Calculated properties

| formula | case | theory | isotropic ¹³C hyperfine coupling a [MHz] | axial ¹³C hyperfine coupling b (A∥ = a + 2b) [MHz] | net spin on the atom (in its Voronoi cell) [electrons] |
|---|---|---|---|---|---|
| 4H-carborundum | C_i–H_i, 4H polytype, charge 0, spin 1/2, about Cs symmetry, nucleus: C with 1 H at 1.09 Å, 1 C at 1.40 Å and 2 Si at 1.81 Å, part of the defect, 1.4 Å from the atom with the most spin | DD-PBE0 on HSE06 geometries | -9.83 | 8.77 | 0.065 |